First-principles data

amorphous multicomponent oxide with In, Ga and Zn cations in a mole ratio of 2:1:1, O atom (bonded to 1 In, 1 Ga and 1 Zn; 1.77 Å from the defect) at interstitial H (charge -1; as a hydroxyl; nearest metals Zn at 2.4 Å, Zn at 2.5 Å, In at 2.6 Å, In at 2.8 Å and In at 3.0 Å); r²SCAN (remark: not checked against measurements; a learned potential made the glass; metals trap two of the electrons, and in HSE06 such forms are almost never as stable as charge +1; without the cell's charged background, about 0.2 eV higher per unit of positive charge; with the core hole its sign may differ); initial-state O 1s binding-energy shift (relative to its element's mean in the defect-free film): 0.08 eV; initial-state O 1s binding-energy shift (relative to the same atom without the defect): 0.15 eV